Calculated properties

1. Heusler ZrNi$_{2}$In (#225), Hf substitutional on Zr, on 1 of 8 sublattice sites: r2SCAN mean density of states in a window of roughly ±0.4 eV centred on E$_{F}$ 0.697 states/eV per atom
2. Ru$_{5}$Rh (#155): HSE12s mean density of states in a window of roughly ±0.4 eV centred on E$_{F}$ 0.720 states/eV per atom
3. NiSi2 (Fm-3m), Re substituting for Si, 1 in 32: r2SCAN+rVV10+SOC mean density of states in a window of roughly ±0.4 eV centred on E$_{F}$ 0.301 states/eV per atom
4. Hf$_{6}$NiTe$_{2}$ (#157), P substitutional on Te, on 1 of 6 sublattice sites: optB88-vdW mean density of states in a window of roughly ±0.4 eV centred on E$_{F}$ 0.633 states/eV per atom
5. Co$_{2}$Al$_{3}$ (#139), neutral vacant Co site, cell size N$_{atoms}$ = 25: HSE06 mean density of states in a window of roughly ±0.4 eV centred on E$_{F}$ 0.236 states/eV per atom, degree of spin polarisation around E$_{F}$ 7.41 %, net spin magnetisation per cell 5.725 μB, maximum spin magnetic moment on a single atom 1.092 μB
6. Ta15BiGa8C8 (P3m1): LDA mean density of states in a window of roughly ±0.4 eV centred on E$_{F}$ 0.362 states/eV per atom
7. güggenite (MgCu$_{2}$O$_{3}$), Na substitutional on Cu, 25% Na substitution: HSE06 mean density of states in a window of roughly ±0.4 eV centred on E$_{F}$ 0.163 states/eV per atom
8. TaMo$_{3}$Se$_{6}$Te$_{2}$ (#187), W substitutional on Mo (site 1 of 2), on 1 of 12 sublattice sites: LDA (remark: doubtful: the cells may differ in a second way, such as a distortion that only some of them made, so their differences needn't come from the stated change) mean density of states in a window of roughly ±0.4 eV centred on E$_{F}$ 0.232 states/eV per atom
9. tellurium (#221), Sb on a lattice site, on 1 of 64 sublattice sites: PBEsol+D3(BJ) mean density of states in a window of roughly ±0.4 eV centred on E$_{F}$ 0.598 states/eV per atom
10. ScIr6Si4 (P-6m2), neutral Ir vacancy (11-fold site), 33-atom cell: PBEsol mean density of states in a window of roughly ±0.4 eV centred on E$_{F}$ 0.347 states/eV per atom
11. Pd$_{3}$Pt$_{2}$NiGe$_{3}$ (#6), Zn substitutional on Pt (4-fold site), on 1 of 8 sublattice sites: r2SCAN mean density of states in a window of roughly ±0.4 eV centred on E$_{F}$ 0.203 states/eV per atom
12. Ca$_{2}$Ag$_{2}$Al$_{3}$ (#12): r2SCAN+SOC mean density of states in a window of roughly ±0.4 eV centred on E$_{F}$ 0.451 states/eV per atom